Simulation summary

Fe₆PtNi (P4/mmm), under biaxial strain of +1% in the (001) plane | optB88-vdW | net magnetic moment 2.12 μB/atom
Hf₂TiSnS₈ (Cm), under biaxial strain of -3% in the (100) plane | MACE-MPA-0+D3(BJ) (machine-learned potential) | energy relative to the unstrained cell 21.50 meV/atom | mean in-plane stress, positive in tension -5.682 GPa